## ScTaO4 in Pmn21, P substituting for O (site 2 of 4), 1 in 16
SOGGA results
theoretical gap between filled and empty levels: 0.799 eV

## ZrRuAl in P31m, no. 157, neutral zirconium-on-aluminum antisite, 27-site supercell
LDA results
density of states within about 0.4 eV of the Fermi level: 0.677 states/eV per atom

## NbO (niobium monoxide), slab model of the (110) surface, thickness of about 10 Å, with substitution of the outermost Nb by Sb
PBEsol results
density of states within about 0.2 eV of the Fermi level: 0.537 states/eV per atom

## ScAu4 (001) in I4/m, no. 87, t_film = 6.0 Å
r2SCAN+SOC results
surface energy: 1.45 J/m2